DFT results

rhombohedral mercury titanate [R3c], (10$\bar{1}$4) face by r²SCAN => surface energy 0.8 J/m²
hexagonal ReTaBaNaO$_6$ [P6$_3$mc], (10$\bar{1}$0) face by r²SCAN (remark: perhaps lowered by a distortion) => surface energy 1.2 J/m²
double perovskite IrNiSr$_2$O$_6$ [P2$_1$/c], (101) face by r2SCAN+U => surface energy 1.2 J/m²
orthorhombic ZnBa$_2$As$_2$ [Ibam], (100) face by r²SCAN => surface energy 0.4 J/m²
rhombohedral AlMnO$_2$ [R$\bar{3}$m], (01$\bar{1}$2) face by r²SCAN => surface energy 1.4 J/m²
monoclinic Zr$_3$Fe$_3$Mn$_2$Y$_4$Sr$_4$O$_{24}$ [P2$_1$/c], (100) face by r²SCAN => surface energy 1.2 J/m²
trigonal Al$_3$Pt$_7$O$_6$ [P$\bar{3}$m1], (10$\bar{1}$2) face by r²SCAN => surface energy 1.6 J/m²
Fe2CoNi [Fm-3m], (331) surface by r²SCAN => surface energy 2.4 J/m²
trigonal BeNiMn$_6$Nb$_4$ [P$\bar{3}$m1], (11$\bar{2}$0) face, no spin by GGA-PBEsol => surface energy 3.3 J/m²
monoclinic SnGe [P2$_1$/m], (201) face by r²SCAN (remark: perhaps lowered by a distortion) => surface energy 0.8 J/m²
orthorhombic AlCdSbSe [Pmn2$_1$], (010) face by r2SCAN+rVV10 => surface energy 0.4 J/m²
MgCd2As2 [P-3m1], (01-11) surface by r2SCAN+rVV10 => surface energy 0.6 J/m²